First-principles data

PBEsol predicts that orthorhombic Mg2O4Zr in #55 has a harmonic average of the effective mass of holes over crystal directions of 0.894 m0, a Voigt–Reuss–Hill shear modulus of 77.52 GPa, a VRH Young's modulus of 196.5 GPa, a Poisson's ratio (Hill) of 0.268 and a polycrystalline longitudinal elastic wave velocity vl of 7.594 km s⁻¹. PBEsol predicts that cubic magnesium hexafluorostannate (MgSnF6) in #225 has a heat of formation of -2.91 eV atom⁻¹. PET-OMat-S (machine-learned potential) predicts that tetragonal C2CsCu in #123 has an elastic stiffness c44 of 0.57 GPa and a Poisson's ratio (Hill) of 0.331. In the lab, unstrained RuO2 (P42/mnm) shows a plasma energy of 5.22 eV (Drude term of Drude-Lorentz fit, bulk). PBEsol gives rutile ruthenium oxide (+0.5% axial strain in the [100] direction) a DOS near EF (about ±0.2 eV) of 0.587 states/eV per atom, a ħω_p (directional average) of 3.654 eV, a ρ0λ averaged over transport directions of 11.58 10⁻¹⁶ Ω m², a strain energy of 0.069 meV/atom and a uniaxial stress (tension positive) of 0.451 GPa.